Computed values

RbLiH$_{2}$I$_{4}$ (I222, orthorhombic) / LDA / hole effective mass m$_{h}$* harmonically averaged over directions: 0.612 mₑ
Sn$_{7}$GeAs$_{8}$Se$_{8}$ (P2, monoclinic), at a pressure of 2 GPa / r²SCAN+D3(BJ) (remark: without LO-TO splitting) / highest optical phonon frequency at Γ: 293 1/cm
WCoCu (Imm2) / HISS / calculated E$_{gap}$: 0.0 eV
Pt$_{2}$AuAl (P4/mmm, tetragonal) / HSE06 / calculated E$_{gap}$: 0.0 eV